Crystal, Space group, Method, Remark, Result
Sc7IrMo8O32, C2/m, r2SCAN+U, with a line 84% as strong at 500 cm⁻¹, strongest IR peak position 289 cm⁻¹
FeGe₁₆O₄₈PSi₆, "P1, #1", DFT (r2SCAN), -, strongest IR peak position 882 cm⁻¹; I_IR of the most intense line 3095 km/mol per formula unit; total IR intensity per unit volume 52.23 km/mol per Å³; fraction of the total IR intensity in the strongest line 6 %; highest zone-centre vibrational wavenumber excluding the longitudinal-optical (LO) shift 1134 cm⁻¹
NiO₇TcV, "R-3, #148", r2SCAN+U+rVV10, -, strongest IR peak position 694 cm⁻¹; I_IR of the most intense line 2981 km/mol per formula unit; total IR intensity per unit volume 66.37 km/mol per Å³; fraction of the total IR intensity in the strongest line 37 %; highest zone-centre vibrational wavenumber excluding the longitudinal-optical (LO) shift 1007 cm⁻¹